SSeSn (C2/m, No. 12), +1% [010] uniaxial strain, lateral dimensions fixed | PBE+D3(BJ) | strain-induced change in total energy: 0.822 meV per atom | stress along the uniaxial loading direction (positive for tension): 1.077 GPa
ZrTi4V2N7 (R3m), -1% biaxial strain in the (0001) plane | DFT (PBE) (remark: doubtful) | strain-induced change in total energy: 3.083 meV per atom